Calculated properties

DD-RSH-CAM run on galena (PbS) in Fm-3m, interstitial K (remark: a lower state may be missing; this method missed its lab check) finished: highest stable charge state = 1 e, lowest stable net charge = 0.00 e
HSE06 (partly with r2SCAN force constants) + T-matrix and Boltzmann transport run on elemental silicon-I, Pd interstitial, neutral charge state, defect density 1×10²⁰ cm⁻³ (remark: the same calculation in r2SCAN missed its lab check; rough, as an atom is too loosely held to be harmonic) finished: mean phonon-defect scattering rate τ⁻¹ at 1 THz from the force-constant perturbation V_K alone = 0.52 ns⁻¹, mean phonon-defect scattering rate τ⁻¹ at 1.5 THz from the force-constant perturbation V_K alone = 3.8 ns⁻¹, mean phonon-defect scattering rate τ⁻¹ at 2 THz from the force-constant perturbation V_K alone = 25 ns⁻¹, mean phonon-defect scattering rate τ⁻¹ at 3 THz from the force-constant perturbation V_K alone = 270 ns⁻¹, mean phonon-defect scattering rate τ⁻¹ at 4 THz from the force-constant perturbation V_K alone = 110 ns⁻¹, mean phonon-defect scattering rate τ⁻¹ at 6 THz from the force-constant perturbation V_K alone = 39 ns⁻¹
HSE06 run on bixbyite indium sesquioxide, N incorporated on the O sublattice next to Ge incorporated on the In sublattice, most stable geometry for each charge state (remark: an unsure charge correction; not checked against measurements) finished: relaxation volume for q = +3, E_F at the VBM = 4.4 Å^3, relaxation volume at charge +3, Fermi level at the bottom of the conduction band = 22.2 Å^3
RPBE//rev-vdW-DF2 run on N2H4* → NH2NH* + H* on Rh(211) with 1.7 hfac ligands per nm² preadsorbed, 1.78 nm² cell, hfac: hexafluoroacetylacetonate (remark: the layer rearranges into a higher form than its reference, and a lower one may exist; the layer has a lower arrangement that the search missed; the barrier may be too high, as the path starts above the reactants' lowest state; the search may have missed a lower arrangement of the layer) finished: E_TS − E_IS, with the adsorbed reactant as initial state = 1.22 eV, reverse activation barrier from the separately adsorbed products = 1.06 eV
transition-state theory on PBEsol run on single Al adatom at an Co-substituted B-type step of Al(111), with every second edge atom replaced by Co (remark: the same calculation in r2SCAN+rVV10 missed its lab check on barriers; the adatom is metastable, as it's lower once it enters or rearranges the surface; the adatom is partly embedded, or the surface buckles under it; the clean slab's structure differs between functionals; the added element's arrangement is assumed) finished: ledge-diffusion hop rate per path along the step bottom at 25 °C = 0.0037 s⁻¹, ledge-diffusion hop rate per path along the step bottom at 100 °C = 4.1 s⁻¹, ledge-diffusion hop rate per path along the step bottom at 250 °C = 12000 s⁻¹, ledge-diffusion hop rate per path along the step bottom at 400 °C = 1e+06 s⁻¹
r2SCAN run on amorphous Ga-Zn mixed oxide with a molar Ga-to-Zn ratio of 5:1, O atom (bonded to 3 Ga; 3.21 Å from the defect) at interstitial H (charge -1; as a hydroxyl; nearest metals Ga at 2.4 Å, Ga at 2.5 Å, Zn at 2.8 Å, Ga at 2.9 Å and Ga at 3.0 Å) (remark: such values missed their lab check; a learned potential made the glass; metals trap two of the electrons; includes a lasting rearrangement of the glass) finished: ¹⁷O quadrupole coupling C_Q (eQV_zz/h) = 6.05 MHz, EFG tensor asymmetry = 0.10
PBEsol at r2SCAN's lattice run on BN in F-43m, Si on B's site next to a vacancy of B, charge 0, Cs symmetry, atom: the defect's Si, with 4 N as neighbours finished: Einstein frequency along the stiffest axis (all other atoms fixed) = 705 cm^-1
r2SCAN+rVV10 run on bare bixbyite-type Y2O3(111), reaction Y* + TiF4(g) → [1 Ti in Y's place, with 1 F adsorbed]* + YF3(g) at a top Y atom (originally bonded to 5 O), 1.94 nm² supercell (remark: not checked against measurements) finished: conversion reaction energy = -0.49 eV
r2SCAN-D4/SMD//B3LYP-D4 run on Si-Ge bond-breaking step in wet etching of SiGe (modeled by the Si(GeH3)(OH)2-GeH3 cluster) by liquid water, in neat water with 4 additional explicit waters, associative route (remark: this method missed its lab check; the change with temperature is unreliable; ωB97M-V's barriers for Ge and SiGe are far above those from measured etch rates) finished: log10 k (Eyring, per bond, k in s⁻¹, 80 °C, pure water) = 2.8, log10 k (Eyring, per bond, k in s⁻¹, 160 °C, pure water) = 2.9
r2SCAN with HSE06 band edges run on HfZrO4 in P21, interstitial Cr, an ordered alloy (remark: a lower state may be missing; less sure for a partly filled d or f shell; the host's gap may be too narrow) finished: ε(+3/+2) − E_v = 3.45 eV, E_c − ε(+3/+2) = 2.26 eV, ε(+2/+1) − E_v = 3.87 eV, E_c − ε(+2/+1) = 1.84 eV, ε(-1/-2) − E_v = 4.82 eV, E_c − ε(-1/-2) = 0.88 eV
harmonic transition-state theory on optB88-vdW//rev-vdW-DF2 run on the reaction Ru(cyclo[CH2CHCHCHCHCH])(CO)3* → Ru(CO)3* + cyclo[CH2CHCHCHCHCH]* on Al/Ru-terminated RuAl(110) (remark: the same calculation in rev-vdW-DF2 missed its lab check on barriers; a ligand is bound by another atom than usual; an earlier saddle may be higher) finished: log10 of the forward rate constant in s⁻¹ at 200 °C = 12.2, log10 of the forward rate constant in s⁻¹ at 300 °C = 12.5, log10 of the forward rate constant in s⁻¹ at 400 °C = 12.7
HSE06 ΔSCF on r2SCAN+rVV10 geometries run on bare β-Ga2O3(010), surface Ga atom (bonded to 3 O, and to Cl of the adsorbate; 0.2 Å below the adsorbate-free surface's top heavy atom) beside reacted AlMe2Cl (split into CH3AlCl (on Ga and O) and CH3 (on Ga)), coverage 0.73 per nm² (remark: its lab check passed, but had no case like this; the surface is metastable, as it has a lower form; its calibration, in a metal, may not carry over; other products may be lower) finished: E_B(Ga 2p3/2) (adsorbate-free surface E_vac = 0, calibrated to one experimental line) = 1123.33 eV
r2SCAN with a full core hole run on amorphous In-Zn oxide (In:Zn = 5:1), O atom (neighbours In at 2.12 Å (which has 5 O), In at 2.18 Å (5 O), In at 2.18 Å (6 O), In at 2.24 Å (6 O)), defect-free, quenched sample 5, 1 eV broadening, energy scale calibrated to ZnO's measured peak (remark: not checked against measurements; a learned potential made the glass) finished: O K-edge absorption intensity at the top of peak 1 of 2 (as a cross section) = 1.12 Mb, σ_peak (O K-edge, 2nd of 2 peaks) = 0.77 Mb
HSE06 run on Si on Hf's site near the interface of orthorhombic Hf0.5Zr0.5O2(100) on amorphous SiO2, 4.5 Å into the orthorhombic Hf0.5Zr0.5O2 from interface 1, at a site bonded to 7 O (remark: one site in one model) finished: net spin magnetic moment in charge state 0 = 0.00 μ_B, d(Si–O), shortest bond of the Si atom, q = 0 = 1.616 angstrom, q_IAO(Si), charge state 0 = 1.70 e
binary-encounter-Bethe (BEB) theory on G0W0 levels//ωB97X-D3(BJ) run on gaseous GaCl2(NH2), name: amidodichlorogallium (remark: not checked against measurements) finished: ⟨σ_ion v⟩ for Maxwellian electrons at kT_e = 2 eV = 2.2e-16 m³/s, ⟨σ_ion v⟩ for Maxwellian electrons at kT_e = 3 eV = 2.1e-15 m³/s, ⟨σ_ion v⟩ for Maxwellian electrons at kT_e = 5 eV = 1.5e-14 m³/s, ⟨σ_ion v⟩ for Maxwellian electrons at kT_e = 10 eV = 8.2e-14 m³/s
HSE06 run on monoclinic zirconium oxide in P21/c, Ge incorporated on the Zr sublattice, neutral charge state finished: d(Ge–O) for the 4th nearest O atom = 1.93 angstrom, bond-stretching force constant k between Ge and its 4th closest O atom = 4.4 eV/Å², d(Ge–O) for the 5th nearest O atom = 1.96 angstrom, bond-stretching force constant k between Ge and its 5th closest O atom = 3.0 eV/Å², d(Ge–O) for the 6th nearest O atom = 2.23 angstrom, bond-stretching force constant k between Ge and its 6th closest O atom = -4.6 eV/Å²
HSE06 run on 1T-hafnium disulphide, Bi incorporated on the Hf sublattice (remark: may be too shallow; a less sure level; this method missed its lab check on levels) finished: zero-phonon line for electron capture in charge state 0 = 1.56 eV, structural relaxation energy after a defect of charge 0 captures an electron = 0.30 eV, average phonon energy for electron capture in charge state 0 = 32 meV, lower-bound estimate of the Huang–Rhys parameter S for electron trapping in charge state 0 = 9.3, classical electron capture barrier for charge state 0 = 1.33 eV, PL peak position for radiative electron capture by the 0 charge state = 1.26 eV
HSE06 on r2SCAN geometries run on amorphous In-Ga mixed oxide with a molar In-to-Ga ratio of 2:1, In atom (neighbours O at 2.06, 2.10, 2.16 and 2.16 Å; nearest metal In at 3.18 Å; 2.01 Å from the defect) at an O vacancy (charge +1; the missing O was bonded to 2 In and 1 Ga; nearest metals In at 2.0 Å, Ga at 2.0 Å, In at 2.0 Å, In at 3.5 Å and In at 3.9 Å) (remark: a learned potential made the glass; the structure isn't a minimum in HSE06; it may ionize in a larger cell; this form is never the stable one in HSE06) finished: spin-up minus spin-down s-electron count in the atomic PAW sphere = 0.062 electrons, p component of the local spin magnetization in the PAW sphere = 0.034 electrons, atomic d spin population ρ_d within the PAW radius = 0.008 electrons
HISS run on V_O–2H complex near the Si4O5N2/Si(001) interface, within non-crystalline Si4O5N2, 1.5 Å from interface no. 1 (remark: one site in one model; not checked against measurements) finished: passivation energy E_pass vs. molecular H2 (E_F = E_v + E_g/2 of Si, exothermic if negative) = -0.29 eV
PBEsol on r2SCAN geometries run on NbB2 in P6/mmm, Re migration by the vacancy mechanism, on Nb's site, paired with a vacancy of Nb (remark: the same calculation in r2SCAN missed its lab check) finished: extrinsic diffusion activation energy (fixed vacancy concentration) = 5.21 eV
RPBE on rescaled r2SCAN geometries run on tungsten monocarbide in P-6m2, N interstitial, most stable, N replaces an C atom and kicks it out, 1 C around N, host C displaced off lattice sites, μ_N from NH3 decomposing to give off H2 (remark: not checked against measurements) finished: solution energy E_sol excluding zero-point energy = 4.96 eV, solution energy including r2SCAN zero-point energy = 4.62 eV
r2SCAN-D4//ωB97X-D3(BJ) run on the gas-phase dissociative electron attachment e⁻ + Cr(CO)4(N2) → Cr(CO)3(N2)⁻ + CO (remark: not checked against measurements; the double hybrid and the other functionals disagree) finished: reaction threshold energy from thermochemistry at 0 K = -0.11 eV
HISS run on near-interfacial V_O in an amorphous Y2O3/SiO2 bilayer, both layers amorphous, at a depth of 1.7 Å in amorphous Y2O3 from interface 1, 4-fold coordinated by Y (remark: one site in one model; not converged with the cell's size; a lower structure may be missing; the same calculation in HSE06 missed its lab check) finished: spacing of the (q/q−1) and (q+1/q) charge transition levels, U_eff = ε(q/q−1) − ε(q+1/q), at q = +1 = -0.57 eV
HSE06 run on α-aluminium oxide in R-3c, Si incorporated on the Al sublattice next to Mg incorporated on the Al sublattice, charge +1, spin 1/2, about C1 symmetry, nucleus: O with 4 Al at 1.88 to 2.04 Å, 2.47 Å from the atom with the most spin finished: smallest-magnitude principal value of the ¹⁷O hyperfine tensor = 7.80 MHz, principal component of A(¹⁷O) with the second-largest magnitude = 7.90 MHz, ¹⁷O principal hyperfine coupling constant (largest in magnitude) = -79.8 MHz, core-polarization contribution to the ¹⁷O isotropic hyperfine coupling constant = 24.4 MHz
r2SCAN run on amorphous In-Zn oxide (In:Zn = 1:2), O atom (bonded to 2 In and 1 Zn; 3.24 Å from the defect) at an O vacancy (charge +2; the missing O was bonded to 2 In and 2 Zn; nearest metals Zn at 1.9 Å, In at 1.9 Å, Zn at 2.0 Å, In at 2.5 Å and Zn at 3.0 Å) (remark: such values missed their lab check; a learned potential made the glass) finished: ¹⁷O quadrupole coupling C_Q (eQV_zz/h) = 3.93 MHz, EFG tensor asymmetry = 0.47
HISS + one-dimensional multiphonon theory with HSE06 coupling run on 4H-carborundum, vacancy on the C sublattice next to O incorporated on the C sublattice, first defect on the hexagonal (h) and second on the cubic (k) C site, net magnetic moment 1 μB when the charge is +3 and 0 μB when it is +2 (remark: one charge is never the lowest (negative U); the pair isn't bound at some charges; the repulsion is overstated; such values missed their lab check badly, and real capture can be far faster) finished: hole capture cross-section σ_p at 300 K via direct multiphonon emission, defect charge q = +2 before capture = 7e-20 cm²
HISS + one-dimensional multiphonon theory with HSE06 coupling run on diamond-cubic germanium, As-vacancy complex, μ_tot(q = -2) = 1 μB, μ_tot(q = -3) = 0 μB (remark: the carrier changes its orbital on the way; other routes probably dominate; such values missed their lab check badly, and real capture can be far faster) finished: direct non-radiative multiphonon capture cross-section for electrons at 300 K, defect initially in charge state -2 = 4.5e-17 cm²
HSE06 on r2SCAN geometries (VASP) run on cadmium(II) selenide in P63mc, Cu interstitial at the (0001) I2 stacking fault, defect charge of +1 (remark: not checked against measurements; uncertain by about 0.01 eV from the potential step across the fault) finished: minimum segregation energy over sites in the planar fault, for the side of the polar fault on which the defect has the lower energy, negative if bound to the fault = -0.015 eV
harmonic transition-state theory on RPBE//rev-vdW-DF2 run on CHCNH* → CHCN* + H* step on the (001) face of Al/Cu-terminated η2-CuAl, indexed with b < c < a finished: log10 of the forward rate constant in s⁻¹ at 200 °C = 5.4, log10 of the forward rate constant in s⁻¹ at 300 °C = 6.8, log10 of the forward rate constant in s⁻¹ at 400 °C = 7.7, log₁₀(k_−1/s⁻¹), reverse step, per site with θ = 1 for each reacting adsorbate, T = 300 °C = 3.0
binary-encounter-Bethe (BEB) theory on G0W0 levels//ωB97X-D3(BJ) run on gaseous InMe2Ph, name: dimethyl(phenyl)indium (remark: not checked against measurements) finished: electron-impact total ionization cross section (TICS) at 10 eV = 0.578 Å², electron-impact total ionization cross section (TICS) at 12 eV = 1.92 Å², electron-impact total ionization cross section (TICS) at 15 eV = 4.84 Å², electron-impact total ionization cross section (TICS) at 20 eV = 10.4 Å², electron-impact total ionization cross section (TICS) at 30 eV = 18.3 Å², electron-impact total ionization cross section (TICS) at 50 eV = 24.5 Å²
r2SCAN with a full core hole run on amorphous Ga-Zn mixed oxide with a molar Ga-to-Zn ratio of 1:5, O atom (neighbours Zn at 1.95 Å (which has 4 O), Zn at 1.97 Å (4 O), Zn at 1.99 Å (4 O), Zn at 2.01 Å (4 O); 2.16 Å from the defect) at an O vacancy (charge +2; the missing O was bonded to 4 Zn; nearest metals Zn at 2.1 Å, Zn at 2.4 Å, Zn at 2.5 Å, Zn at 2.5 Å and Zn at 3.0 Å) (remark: such values missed their lab check; a learned potential made the glass) finished: O K-edge XAS onset shift vs. the same atom in the defect-free structure = 0.09 eV, O K-edge NEXAFS centroid shift referenced to the same atom without the defect = -0.26 eV
HSE06 ΔSCF on r2SCAN+rVV10 geometries run on silanol-terminated SiO2 (α-cristobalite, (101) face) with 4.9 single ≡Si–OH sites per nm², C atom (in C4H13MoN2O; bonded to 3 H and N; one of 4 alike) of the adsorbed product of the step O-Mo(NMe2)3* + H2O → O-Mo(NMe2)2(OH)* + HNMe2 (earlier: Mo(NMe2)4 binds at O-H and loses NMe2 as HNMe2), coverage 0.61 × 10¹⁴ cm⁻² (remark: its lab check passed, but had no case like this; not fully relaxed in its magnetic state; the product may have lower forms) finished: E_B(C 1s) (adsorbate-free surface E_vac = 0, calibrated to one experimental line) = 291.06 eV